- C6H14N4O4Te2 (P-1): LDA (remark: doubtful) direction-averaged hole mass m_h (harmonic mean) 1.404 m₀